| Formula | System | Functional | Result |
|---|---|---|---|
| intermediate of the gas-phase silylation Hf(N(CH3)2)4 + SiH2Cl2 → Hf(N(CH3)2)3(SiHCl2) + HN(CH3)2 | S = 0, reacting bonds present: only the original Hf-N and the newly formed H-N | ωB97X-D3(BJ) | length of the Hf–N bond that is cleaved in the reaction 2.45 Å; hafnium-nitrogen bond order from Mayer analysis for the bond that the reaction breaks 0.35; length of the H–Si bond that is cleaved in the reaction 3.05 Å; hydrogen-silicon bond order from Mayer analysis for the bond that the reaction breaks 0.00; r(Hf–Si) for the bond made in the reaction 3.24 Å; Hf–Si Mayer BO (bond made in the reaction) 0.19 |
| the product complex of the gas-phase ligand exchange Hf(N(CH3)2)3Cp + Al(CH3)3 → Hf(N(CH3)2)2(CH3)Cp + Al(N(CH3)2)(CH3)2 | singlet | ωB97X-D3(BJ) | length of the Hf–N bond that is cleaved in the reaction 2.44 Å; hafnium-nitrogen bond order from Mayer analysis for the bond that the reaction breaks 0.42; length of the Al–C bond that is cleaved in the reaction 4.61 Å; aluminum-carbon bond order from Mayer analysis for the bond that the reaction breaks 0.00; r(Hf–C) for the bond made in the reaction 2.29 Å; Hf–C Mayer BO (bond made in the reaction) 1.12 |